{"compound": "Ir2Pd3RuSi3", "space_group": "Imm2", "method": "HSE12s+SOC", "average DOS within approximately ±0.4 eV of the Fermi level [states/eV per atom]": 0.457}
{"compound": "Cr2FeSrO8", "space_group": "P-3m1", "system": "-2% uniaxial strain parallel to [11-20]", "method": "DFT-LDA", "average DOS within approximately ±0.4 eV of the Fermi level [states/eV per atom]": 0.265, "spin polarisation near the Fermi level [%]": -98.34, "maximum site-projected spin moment [μB]": 3.487}
{"compound": "NiCo3Ir", "space_group": "Imm2", "system": "(010)-plane biaxial strain: -1%", "method": "r²SCAN", "average DOS within approximately ±0.4 eV of the Fermi level [states/eV per atom]": 1.033, "maximum site-projected spin moment [μB]": 2.016, "E_strain [meV/atom]": 1.910, "mean in-plane stress σ∥ (positive = tensile) [GPa]": -2.079}
{"compound": "AgCaBr4", "space_group": "I4/mcm", "method": "optB88-vdW", "average DOS within approximately ±0.4 eV of the Fermi level [states/eV per atom]": 0.425}
{"compound": "Fe5Pt6Co", "space_group": "Cmmm", "method": "r²SCAN", "average DOS within approximately ±0.4 eV of the Fermi level [states/eV per atom]": 0.539, "spin polarisation near the Fermi level [%]": -47.02, "maximum site-projected spin moment [μB]": 3.294}
{"compound": "Ti2ZrHfTe8", "space_group": "P2/m", "method": "DFT-LDA", "average DOS within approximately ±0.4 eV of the Fermi level [states/eV per atom]": 0.465}
{"compound": "La4GeAsSe2", "space_group": "P2/m", "method": "MS-PBEl", "average DOS within approximately ±0.4 eV of the Fermi level [states/eV per atom]": 0.314}
{"compound": "MoNb10", "space_group": "C2/m", "system": "4 GPa", "method": "r²SCAN", "average DOS within approximately ±0.4 eV of the Fermi level [states/eV per atom]": 1.228}
{"compound": "CrW4NbN6", "space_group": "P-6m2", "system": "spin-unpolarized", "method": "GGA-PBEsol", "average DOS within approximately ±0.4 eV of the Fermi level [states/eV per atom]": 0.579}
{"compound": "Ti2VMoSe8", "space_group": "Pmm2", "method": "rev-vdW-DF2", "average DOS within approximately ±0.4 eV of the Fermi level [states/eV per atom]": 0.554}
{"compound": "ordered Zr0.5Ti0.5Te3", "space_group": "P-1", "method": "rev-vdW-DF2", "average DOS within approximately ±0.4 eV of the Fermi level [states/eV per atom]": 0.357}
{"compound": "Ca2PdPt5Al4", "space_group": "Cmmm", "method": "rev-vdW-DF2+SOC", "remark": "doubtful", "average DOS within approximately ±0.4 eV of the Fermi level [states/eV per atom]": 0.274}
{"compound": "HgMnTe2", "space_group": "R-3m", "system": "moments aligned in the same direction", "method": "GGA-PBEsol", "average DOS within approximately ±0.4 eV of the Fermi level [states/eV per atom]": 0.571, "spin polarisation near the Fermi level [%]": -3.64, "maximum site-projected spin moment [μB]": 3.144}
{"compound": "Re4S2Te3Se3", "space_group": "Pm", "method": "r²SCAN-L", "average DOS within approximately ±0.4 eV of the Fermi level [states/eV per atom]": 0.314}
{"compound": "MnCoNi2", "space_group": "Pmmm", "method": "GGA-PBEsol", "average DOS within approximately ±0.4 eV of the Fermi level [states/eV per atom]": 1.276, "maximum site-projected spin moment [μB]": 2.845}
{"compound": "Ru6Sn5P", "space_group": "Immm", "method": "r²SCAN", "average DOS within approximately ±0.4 eV of the Fermi level [states/eV per atom]": 0.580}
{"compound": "V2Pt2Se7Te", "space_group": "P3m1", "system": "spins ferromagnetic", "method": "rVV10", "average DOS within approximately ±0.4 eV of the Fermi level [states/eV per atom]": 0.545, "spin polarisation near the Fermi level [%]": 66.48, "maximum site-projected spin moment [μB]": 1.409}
{"compound": "WCrZr10", "space_group": "P-1", "system": "(001)-plane biaxial strain: +0.8%", "method": "r²SCAN", "average DOS within approximately ±0.4 eV of the Fermi level [states/eV per atom]": 1.278, "E_strain [meV/atom]": 1.493, "mean in-plane stress σ∥ (positive = tensile) [GPa]": 1.252}
{"compound": "Bi2InAlSc8N4", "space_group": "Imm2", "system": "(001) in-plane biaxial strain of +3%, no out-of-plane cell relaxation", "method": "r²SCAN", "average DOS within approximately ±0.4 eV of the Fermi level [states/eV per atom]": 0.485, "E_strain [meV/atom]": 22.31, "mean in-plane stress σ∥ (positive = tensile) [GPa]": 6.471}
{"compound": "MnTa2S2Se4", "space_group": "P3m1", "system": "spin-unpolarized", "method": "MS-B86bl", "average DOS within approximately ±0.4 eV of the Fermi level [states/eV per atom]": 0.710}
{"compound": "Ga7N3As4", "space_group": "R3m", "method": "r²SCAN+D3(BJ)", "average DOS within approximately ±0.4 eV of the Fermi level [states/eV per atom]": 0.057}
{"compound": "Al3Y9SO2", "space_group": "P-3m1", "system": "uniaxial [0001] strain of +1.5%, laterally clamped", "method": "r²SCAN", "average DOS within approximately ±0.4 eV of the Fermi level [states/eV per atom]": 0.635, "E_strain [meV/atom]": 2.195, "σ (uniaxial, tension positive) [GPa]": 1.912}
{"compound": "In2Al6As7Bi", "space_group": "P3m1", "method": "r²SCAN", "average DOS within approximately ±0.4 eV of the Fermi level [states/eV per atom]": 0.136}
{"compound": "Bi2SbS4", "space_group": "Imma", "system": "+2% uniaxial strain along [100]", "method": "GGA-PBEsol", "average DOS within approximately ±0.4 eV of the Fermi level [states/eV per atom]": 0.342, "E_strain [meV/atom]": 0.442, "σ (uniaxial, tension positive) [GPa]": 0.144}
{"compound": "HfSnS2Te2", "space_group": "Imma", "method": "rev-vdW-DF2", "average DOS within approximately ±0.4 eV of the Fermi level [states/eV per atom]": 0.363, "G_VRH [GPa]": 17.38, "Young's modulus (Voigt–Reuss–Hill average) [GPa]": 44.39, "isotropic Poisson ratio (VRH)": 0.277, "longitudinal sound velocity vl (polycrystalline) [km s⁻¹]": 3.047, "aggregate shear-wave velocity VS [km s⁻¹]": 1.692}
{"compound": "HfCoGe", "space_group": "Pnma", "method": "DFT-LDA", "average DOS within approximately ±0.4 eV of the Fermi level [states/eV per atom]": 0.697}
{"compound": "SnMo2ZrSe8", "space_group": "P2/m", "system": "2 GPa", "method": "r²SCAN+rVV10", "average DOS within approximately ±0.4 eV of the Fermi level [states/eV per atom]": 0.379}
{"compound": "Ru7W6", "space_group": "R-3m", "method": "GGA-PBEsol", "average DOS within approximately ±0.4 eV of the Fermi level [states/eV per atom]": 1.000, "G_VRH [GPa]": 43.02, "Young's modulus (Voigt–Reuss–Hill average) [GPa]": 123.7, "C11 [GPa]": 409.5, "C12 [GPa]": 353.3, "C13 [GPa]": 218.6}
{"compound": "Sn2Pd3Ni3", "space_group": "P2_1/m", "method": "GGA-PBEsol", "average DOS within approximately ±0.4 eV of the Fermi level [states/eV per atom]": 0.687}
{"compound": "WMoNb2S6Se2", "space_group": "P1", "system": "(001)-plane biaxial strain: -1%", "method": "DFT-LDA", "average DOS within approximately ±0.4 eV of the Fermi level [states/eV per atom]": 0.487}
{"compound": "Cr6V7", "space_group": "R-3m", "method": "r²SCAN", "average DOS within approximately ±0.4 eV of the Fermi level [states/eV per atom]": 0.920}
{"compound": "TiTe (titanium(II) telluride)", "space_group": "Cmcm", "method": "DFT-LDA", "average DOS within approximately ±0.4 eV of the Fermi level [states/eV per atom]": 0.750}